* V_O with 2 added Cl near the a-SiO₂/a-InGaZnO₄ interface, 0.8 Å into the a-InGaZnO₄ from interface 1: HISS (remark: one site in one model; shallow levels aren't counted; includes a wider rearrangement of the stack; its depth differs with its charge) stable charge with the Fermi level at the VBM of amorphous InGaZnO4 2 e, stable charge with the Fermi level at the CBM of amorphous InGaZnO4 0.00 e
* an O vacancy near the interface of amorphous Al2O3 on amorphous InGaZnO4, 6.4 Å into the amorphous InGaZnO4 from interface 1, at a site bonded to 2 In + 2 Zn: HISS (remark: one site in one model; shallow levels aren't counted; the defect moves or rebonds away from this site; a lower structure may be missing) stable charge with the Fermi level at the VBM of amorphous InGaZnO4 2 e, stable charge with the Fermi level at the CBM of amorphous InGaZnO4 0.00 e
* V_O with 2 added H near the a-HfO₂/a-InGaZnO₄ interface, 6.3 Å into the a-InGaZnO₄ from interface 1: HSE06 (remark: one site in one model; shallow levels aren't counted; the passivant doesn't stay bonded at the defect; a nearby site is lower; a lower state of another sort isn't counted; includes a wider rearrangement of the stack) stable charge with the Fermi level at the VBM of amorphous InGaZnO4 4 e, stable charge with the Fermi level at the CBM of amorphous InGaZnO4 2 e